Simulation summary

Task: estimate the r²SCAN ΔSCF on r²SCAN+rVV10 geometries result for a surface Mo atom (bonded to 10 Mo, and to O of the adsorbate; 0.1 Å above the adsorbate-free surface's top heavy atom; one of 2 alike) beside intact adsorbed MeSO3H on clean (110) surface of molybdenum (0.89 nm⁻² coverage) (remark: its lab check passed, but had no case like this; at best metastable, as a reacted form is lower).
Answer: Mo 3d5/2 core-level binding energy relative to E_F (calibrated against one experimental peak) 227.81 eV, Mo 3d5/2 binding energy shift relative to the substrate peak -0.09 eV, initial-state term of ΔE_B(Mo 3d5/2) relative to the substrate line 0.06 eV and final-state (screening) contribution to the Mo 3d5/2 binding energy shift from the substrate line -0.15 eV